Calculations on MgCN$_2$ (magnesium carbodiimide) [R-3m] (uniaxial [11-20] strain of -2.4%, laterally clamped) with DFT (r2SCAN) yield a strain-induced change in total energy of 3.649 meV/atom and an axial stress under uniaxial loading (tensile positive) of -4.142 GPa. Calculations on Rb$_2$CdGeS$_4$ [I-4] with hybrid DFT (HSE06) yield a cell volume per atom of 29 Å^3/atom. With PET-MAD-S 1.6 (machine-learned potential), we obtain for Ga3AlAsSb2P [Pm] an arithmetic mean of the Voigt and Reuss shear moduli of 37.00 GPa, an aggregate Young's modulus Y (VRH) of 92.01 GPa, a highest zone-center phonon frequency of the computed cell of 396.6 cm-1, a mixing enthalpy with respect to Pmm2 Ga$_3$AlAsSb$_3$ and Pmm2 Ga$_3$AlAsP$_3$ of 21.04 meV/atom, a VRH Poisson's ratio of 0.243 and a H$_V$ (empirical estimate) of 5.587 GPa. With HISS, we obtain for ordered CdS$_{0.4}$Se$_{0.6}$ [R-3m] a cell volume per atom of 22 Å^3/atom.